Within LDA, Hf₂ZrS₂Se₄ [Cm, no. 8] (at 4 GPa) (remark: doubtful: the gap is so narrow that the bands may be crossed or inverted) is found to have a theoretical band gap of 0.1 eV.
TiPtTe₄ [P2/m, no. 10] was studied in PBEsol, where its net magnetic moment μ equals 0.0 μ_B/atom.
Hg2TeO3 [Pma2] (at 2 GPa) was studied in HSE06@PBE (remark: doubtful: the step to a band edge, which was taken from another method's bands, may not hold here), where its theoretical band gap equals 2.5 eV.
Within MACE-MPA-0 (machine-learned potential), GdAgAl₃ [I4mm, no. 107] is found to have an atomic volume of 20 Å3/atom.
Hg₂ZnTe₃ [Imm2, no. 44] (+3% uniaxial strain along [010]) was studied in PBE, where its strain energy E_s equals 3.934 meV/atom and its σ (uniaxial, tension positive) equals 1.240 GPa.
Within PBE+D3(BJ), TiSn₂S₃Se₃ [P3m1, no. 156] (-2.25% biaxial strain in the (0001) plane) is found to have a unit cell dimension a of 3.578 Å, a c-axis lattice parameter of 17.86 Å, a density of 5.187 g/cm3, an average nearest-neighbor distance ⟨d_NN⟩ of 2.558 Å, a shortest Sn–neighbor distance in the first coordination shell of 2.562 Å and a maximum first-shell bond length around tin of 2.660 Å.
Within PBE, AgCrS₂ [R3m, no. 160] (+2% biaxial strain in the (0001) plane) is found to have a frequency of the lowest Γ-point optical mode (negative values denote imaginary frequencies) of 30.11 cm⁻¹.
Within PBEsol, ilmenite-type CaSnO₃ (+1% uniaxial strain along [0001]) is found to have an ε(0) of 11. Measurements on unstrained CaSnO3 (Pnma) find a static permittivity of 14 (ceramic).